First-principles data

compound  symmetry  theory  result
tetragonal PbTeO₃  -  a fit to the RPA's screening (on r²SCAN's bands)  range-separation parameter of the model dielectric function 1.27 Å⁻¹
BaSr2V2O8  R-3m  DFT-HSE06  net spin moment 0.0 μB/atom